{"formula": "AcSnGe", "sg": "Cmcm", "xc": "PBEsol", "e-ph-limited resistivity at room temperature, minimised over current direction [μΩ cm]": 29.61, "electrical resistivity anisotropy ratio (max/min)": 9.83, "resistivity due to phonon scattering at 77 K, calculated with Ziman's formula [μΩ cm]": 10.91, "temperature coefficient of resistivity (TCR) due to electron-phonon scattering at room temperature [% per K]": 0.34, "Drude relaxation time at room temperature [fs]": 6.1, "DFT-PBEsol intraband plasma frequency [eV]": 3.94}